Rb2GeBr2I2 (space group I4/mmm) by PBEsol → lowest zone-centre optic mode frequency (negative when imaginary) 32.02 cm-1
Nb4Mn (space group I4/m) by WC → DOS within ~0.2 eV of E_F 0.911 states/eV per atom
Ga2O3 (space group Pbcn) by LDA → theoretical direct gap E_g,dir 2.648 eV; vs lab value: Ga2O3 (β, C2/m): smallest direct gap 4.9 eV (ARPES)
TaNb2SiC4 (space group P3m1), P3m1 ordering, 30% unlike pairs by r²SCAN → formation enthalpy -0.1 eV/atom